Simulation summary

| crystal | symmetry | case | theory | remark | result |
|---|---|---|---|---|---|
| interstitial O at the Σ3 (111)[1-10] symmetric tilt grain boundary in diamond-cubic Si | - | q = 0, areal solute density of 1 per 1.16 nm² | HSE06 hybrid DFT | not checked against measurements | min E_seg vs. interstitial solute in bulk Si (E_seg < 0: segregation favored) -0.03 eV |
| SiO2 on Si(110) | - | Si dangling bond (backed by three Si, a centre of the Pb family) near the interface, 0.9 Å into the Si from interface 1, total charge 0, reaction: Si• + H2S → Si-SH + H | RPBE + transition-state theory with a kT/h prefactor | one path at one site in one model; the bonds that change differ from those named; the released atom ends up bonded, not free; the products have a lower arrangement; not checked against measurements | log10 kr (s⁻¹, ZPE-corrected, T = 125 °C) 8.8; log10 kr (s⁻¹, ZPE-corrected, T = 400 °C) 10.7 |
| alpha-quartz SiO2 | P3221 | Sn on Si's site next to a vacancy of Si, net spin 1 μB at charge -1 and 0 μB at charge -2, in a metastable form at charge -2 | r2SCAN + one-dimensional multiphonon theory with HSE06 coupling | the same atoms are lower as another defect; it has rearranged away from the named sites; one vibration describes it poorly; other routes probably dominate; such values missed their lab check badly, and real capture can be far faster | direct MPE hole capture cross section at 300 K (initial charge -2) 8.7e-22 cm² |
| 4H-SiC | P63mc | Au in an interstitial position (Au_i), 4H polytype, charge +2, spin 1/2, about Cs symmetry, nucleus: C with 3 Si at 1.83 to 1.84 Å and 1 Au at 2.10 Å, with the most spin | r2SCAN on HSE06 geometries | in a test radical the isotropic part was over 25% off the all-electron value | A_iso(¹³C) 49.7 MHz; ¹³C anisotropic hyperfine parameter b (A∥ = a + 2b) 33.0 MHz |
| LiF(100) | - | ligand transfer F* + HCOOH → HCOO* + HF, which hands HCOO to a top Li atom (originally bonded to 5 F), 1.18 nm² cell | RPBE//r2SCAN+rVV10 | r2SCAN+rVV10 missed its lab check on barriers; a lower path may exist; no saddle was found; the ligand ends on another atom | activation energy from the adsorbed state 1.03 eV |
| single B atom on free-standing h-BN (monolayer), four-atom vacancy of one N and its three neighbours, 6 rim–H terminations | - | - | r2SCAN+rVV10 | r2SCAN+rVV10 missed the one such barrier measured; the atom falls into the opening, which then holds it; a hop in from further out wasn't calculated; leaving the opening costs more; changing places with one of the sheet's atoms may be far easier | barrier height for translocation through the sheet starting from where it lands 0.00 eV |
| pristine Pt(111) | - | ordered monolayer of the amine C4H11N (R-NH2 → RNH2*, R = butyl) | rev-vdW-DF2 | not checked against measurements; a small difference, which magnifies errors | ΔE per added molecule (3.75 → 4.28 molecules/nm², ΔE < 0 favorable) -0.7 eV; ΔE per added molecule (4.28 → 5.00 molecules/nm², ΔE < 0 favorable) -0.9 eV |
| one additional F atom incorporated in an amorphous Ta50Si20N30 matrix | - | in one cell, at the most stable site, with nearby atoms Ta 2.07, Si 2.48, Ta 2.63 Å away | r2SCAN meta-GGA | a learned potential made the glass | wavenumber of the lowest of three localised fluorine modes in a rigid host 152 cm⁻¹; middle of the three F normal-mode frequencies in a rigid host 217 cm⁻¹; F vib. freq. (highest of 3, fixed host) 405 cm⁻¹ |
| amorphous multicomponent oxide with In, Ga and Zn cations in a mole ratio of 3:1:1 | - | O atom (bonded to 3 In; 3.00 Å from the defect) at an O vacancy with one H 3.6 Å away (charge -1; as H on metal; the missing O was bonded to 2 In and 1 Zn; the metals nearest to the vacant site are In at 1.6 Å, In at 2.1 Å, In at 2.2 Å, Zn at 2.6 Å and Zn at 3.1 Å) | HSE06 on r2SCAN geometries | such values missed their lab check; a learned potential made the glass; it may ionize in a larger cell; metals trap two of the electrons, and in HSE06 such forms are almost never as stable as charge +1 | C_Q (e²qQ/h) of ¹⁷O -3.83 MHz |
| a-Al2O3 with 7.2 F atoms/nm² | - | etch step *AlF2 + *O + HF(g) + HF(g) → *AlF2-F + *O-H + HF(g) (HF splitting its H-F bond over AlF2 and O, with a second HF as the proton's relay), starting site geometry: one Al bound to F (1.65 Å), F (1.72 Å), O (1.79 Å) and O (1.82 Å), cell area: 1.11 nm² | rev-vdW-DF2//r2SCAN+rVV10 | not checked against measurements; a better way to the gas may need less; one patch of a glass that a learned potential made; one site of one small amorphous model; the surface is metastable, as it has a lower form | E_des of the gaseous product 0.72 eV |
| amorphous multicomponent oxide with In, Ga and Zn cations in a mole ratio of 3:2:1 | - | O atom (bonded to 2 In and 1 Ga; to 3 In and 1 Ga without the defect; 2.82 Å from the defect) at interstitial H (charge -1; as a hydroxyl; nearest metals Ga at 2.4 Å, In at 2.5 Å, In at 2.8 Å, In at 3.0 Å and In at 3.6 Å) | r2SCAN meta-GGA | such values missed their lab check; a learned potential made the glass; it may ionize in a larger cell; metals trap two of the electrons, and in HSE06 such forms are almost never as stable as charge +1; the sign means little, as η is near 1 | C_Q (e²qQ/h) of ¹⁷O 2.90 MHz; electric-field-gradient (EFG) asymmetry η 0.97 |
| amorphous Ta2O5 with 4.7 OH per nm² | - | surface O atom (bonded to H and Ta, and to Zr of the adsorbate; donating an H bond to O; 1.2 Å below the adsorbate-free surface's top heavy atom) beside the adsorbed product of the step O-H* + Zr(NEtMe)4 → O-Zr(NEtMe)3* + HNEtMe, coverage 0.79 per nm² | PBEsol ΔSCF on r2SCAN+rVV10 geometries | its lab check passed, but had no case like this; one small patch, and a learned potential made the glass; the surface is metastable, as it has a lower form; the product may have lower forms | O 1s BE (vs. E_vac of the adsorbate-free surface, one-point calibration to experiment) 536.24 eV; O 1s chemical shift referenced to the substrate's own O 1s line 0.90 eV |
| gas-phase reaction Pd(PF3)3 → Pd(PF3)2 + PF3 | - | - | PBE0-D3(BJ) | not checked against measurements | reaction entropy ΔSr (298 K, 1 bar) 168 J/(mol K) |
| monoclinic HfO2 | P21/c | S–S defect pair (S_O–S_O), charge -1, spin 1/2, on the O site with 3 Hf at a mean 2.08 Å and the O site with 3 Hf at a mean 2.08 Å, about C1 symmetry, nucleus: S with 4 Hf at 2.43 to 2.89 Å and 4 O at 2.65 to 2.74 Å, part of the defect, 2.45 Å from the atom with the most spin | PBEsol on HSE06 geometries | the isotropic part lacks core polarization | ³³S Fermi contact hyperfine coupling -1.19 MHz; anisotropic ³³S hyperfine parameter b (A∥ = a + 2b) 0.18 MHz |
| AlN | - | Ti–Sc defect pair (Ti_Al–Sc_Al), charge +1, atom: Sc with 4 N at 2.03 to 2.08 Å, part of the defect | PBEsol ΔSCF on r2SCAN geometries | such values missed their lab check, which had only other elements | ΔEB(Sc 2p) relative to Sc_Al (q = 0) 0.60 eV |
| second intermediate in the aqueous cleavage of the Si-N bond of SiF2-NH in the ring SiF2NH(SiH2NH)3 (a cluster model of silicon nitride) by F⁻ | - | 3 further explicit waters, etchant at 1 mol/L, associative path; at this point: adduct | ωB97M-V/SMD//B3LYP-D4 | - | WBI of the Si–N bond to the leaving group 0.79; q_IAO(central Si) 1.88 e; IAO charge on the leaving N -1.18 e; WBI of the newly formed Si–O bond 0.74 |
| OsAl | Pm-3m | Co-on-Al substitution (Co_Al) | PBEsol on r2SCAN geometries | - | μ(Co) 0.75 Bohr magnetons |
| Ir(111), with a quarter layer of O in fcc hollows (2×2) | - | Cl atom (bonded to Mo; Cl-Mo 2.26 Å; one of 2 alike) of intact adsorbed MoCl5, coverage 0.98 per nm² | PBEsol ΔSCF on r2SCAN+rVV10 geometries | its lab check passed, but had no case like this; may be in another magnetic state; at best metastable, as a reacted form is lower; a bond of the surface opens | Cl 2p3/2 core-level binding energy relative to EF (calibrated against one experimental peak) 197.57 eV |
| wurtzite GaN | P63mc | Be on Ga's site next to Sc on Ga's site, charge -1, atom: Be with 4 N at 1.79 to 1.88 Å, part of the defect | PBEsol ΔSCF on r2SCAN geometries | such values missed their lab check, which had only other elements | ΔEB(Be 1s) relative to Be_Ga (q = -1) -0.03 eV |
| amorphous Ga-Zn oxide (Ga:Zn = 1:5) | - | O atom (bonded to 2 Ga and 1 Zn; 3.60 Å from the defect) at an O vacancy (charge 0; the missing O was bonded to 2 Ga and 1 Zn; nearest metals Ga at 1.6 Å, Ga at 1.8 Å, Zn at 2.5 Å, Zn at 3.0 Å and Zn at 3.4 Å) | r2SCAN meta-GGA | not checked against measurements; a learned potential made the glass; with the core hole its sign may differ | O 1s binding energy shift in the initial-state approximation, relative to the O mean in the pristine film -0.02 eV; initial-state O 1s core-level binding energy shift relative to the same atom in the defect-free structure -0.03 eV |
| ordered Hf0.5Zr0.5O2 | Pc | vacancy–Sc defect pair (V_O–Sc_Hf), 2Hf+2Zr-coordinated O site (mean 2.19 Å), net spin polarization 0 μB in the -1 charge state and 1 μB in the -2 charge state | DD-r2SCAN | the pair isn't bound at some charges | (-/2-) defect level above the top of the valence band 5.71 eV; (-/2-) defect level below the bottom of the conduction band 0.62 eV |
| the second transition state in the aqueous cleavage of the Si-O bond of Si(OSiH3)3-OSiH3 (a cluster model of SiO2) by HF with H3PO4 | - | 3 further explicit waters, etchant at 1 mol/L, its parts already together, associative path; at this point: H transfer | B3LYP-D4/C-PCM | - | interatomic distance r(Si-O) for the bond to the departing group 1.835 Å; imag. freq. (abs. value) 572 cm⁻¹ |
| Ga-Zn-O in the amorphous phase (Ga:Zn at. ratio 1:1) | - | O atom (bonded to 1 Ga and 2 Zn; 3.70 Å from the defect) at an O vacancy holding one H (charge +1; as H on metal; the missing O was bonded to 1 Ga and 3 Zn; nearest metals Zn at 2.0 Å, Zn at 2.0 Å, Ga at 2.1 Å, Zn at 2.1 Å and Ga at 3.2 Å) | LAK on r2SCAN geometries | such values missed their lab check; a learned potential made the glass | C_Q (e²qQ/h) of ¹⁷O 2.88 MHz |
| SiHMe3 adsorbed on fluorinated bixbyite Y2O3(111), with 3.1 bridging F per nm² | - | coverage 0.52 per nm², intact | r2SCAN+rVV10 | - | shortest adsorbate–surface H–Y distance 2.70 Å; largest adsorption-induced change in Si-H bond length 0.017 Å |
| amorphous In-Ga-Zn oxide (In:Ga:Zn = 2:1:3) | - | In atom (neighbours O at 2.05, 2.17, 2.20, 2.22 and 2.26 Å; nearest metal Zn at 3.29 Å; 2.57 Å from the defect) at interstitial H (charge +1; as a hydroxyl; nearest metals In at 2.5 Å, In at 2.6 Å, Ga at 2.6 Å, Zn at 2.7 Å and In at 2.7 Å) | HSE06 on r2SCAN geometries | such values missed their lab check, which had only other elements; a learned potential made the glass | ¹¹⁵In quadrupolar coupling constant C_Q -273 MHz; electric-field-gradient (EFG) asymmetry η 0.85 |
| monoclinic ZrO2 | P21/c | Y–Al defect pair (Y_Zr–Al_Zr), charge -1, spin 1/2, about C1 symmetry, nucleus: O with 3 Zr at 2.11 to 2.17 Å and 1 O at 2.18 Å, 2.18 Å from the atom with the most spin | PBEsol on HSE06 geometries | this charge is never the stable one | a_iso(¹⁷O) -48.1 MHz; axial component of the ¹⁷O hyperfine tensor, (A∥ − A_iso)/2 -62.8 MHz; ¹⁷O NQCC -5.31 MHz; spin-up minus spin-down electron count in the atom's Voronoi cell 0.399 electrons |
| amorphous multicomponent oxide with In, Ga and Zn cations in a mole ratio of 5:1:3 | - | O atom (bonded to 1 Ga and 2 Zn; 2.64 Å from the defect) at an O vacancy (charge +2; the missing O was bonded to 2 In and 2 Zn; nearest metals In at 2.3 Å, In at 2.5 Å, Zn at 2.5 Å, Zn at 2.7 Å and Zn at 2.8 Å) | LAK on r2SCAN geometries | such values missed their lab check; a learned potential made the glass; includes a lasting rearrangement of the glass | C_Q (e²qQ/h) of ¹⁷O -2.48 MHz |
| amorphous InGaZnO4 with a surface OH density of 6.9 nm⁻² | - | reaction O-SiMe2(NMe2)* + H2O → O-SiMe2(OH)* + HNMe2 (co-reactant's ligand exchange; following O-H* + SiMe2(NMe2)2 → O-SiMe2(NMe2)* + HNMe2; the grafted Si is bonded to one O of the surface), 1.16 nm² surface cell | r2SCAN+rVV10 | not checked against measurements; one patch of a glass that a learned potential made; the by-product is still bonded | net energy change for adsorption plus surface reaction, starting from separated reactants and excluding product desorption 0.08 eV |
| C | Fd-3m | Mg on C's site next to Si on C's site, in its lowest form at each charge | HSE06 hybrid DFT | - | V_rel (q = 0) 15.0 Å3; slope of the defect formation energy versus biaxial strain in the (001) plane (tensile positive) for charge state 0 -775 meV/%; strain derivative of the defect formation energy for uniaxial stress along [110] (tensile strain positive), charge state 0, minimum over defect orientations -552 meV/%; maximum ∂E_form/∂ε over orientations, uniaxial tension along [110] with lateral relaxation, charge state 0 -215 meV/% |
| aqueous-phase [Ce(CH3O3S)(H2O)8]2+ | - | tricapped trigonal prismatic, doublet, ligand bound by 1 sulfuryl O; ligand, in any protonation state: methanesulfonate | ωB97M-V/SMD//B3LYP-D4 with no outer waters | - | HOMO level -9.230 eV; energy of the lowest unoccupied molecular orbital (which may be diffuse) 0.249 eV; implicit solvation energy -985.2 kJ mol⁻¹; dipole moment μ about the centre of mass 18.13 D |
| hydrolysis of the Si–N bond in the silicon nitride cluster model Si(OH)3-NHSiH3 by water in aqueous solution | - | 4 additional explicit water molecules, pure water, associative mechanism | ωB97M-V/SMD//B3LYP-D4 | this method missed its lab check; the change with temperature is unreliable; ωB97M-V's Si-N barriers are far below those from measured etch rates | Gibbs free energy barrier at 80 °C (largest rise from the reactants or any preceding minimum) 99.9 kJ mol⁻¹; log₁₀(k_TST/s⁻¹) per bond (pure H₂O, 80 °C) -1.9; Gibbs free energy barrier at 160 °C (largest rise from the reactants or any preceding minimum) 117.5 kJ mol⁻¹; log₁₀(k_TST/s⁻¹) per bond (pure H₂O, 160 °C) -1.2 |
| Si2H6 on δ-Ni2Si(100) in the b < a < c setting, Ni-terminated, precovered with Si (13.4 nm⁻²) | - | 1.05 nm² surface supercell | r2SCAN+rVV10//rev-vdW-DF2 | the same calculation in rev-vdW-DF2 missed its lab check on clean surfaces; it may split as it lands; it binds differently on the clean surface | ΔΔE_ads vs. clean surface (positive = weaker binding) 3.01 eV |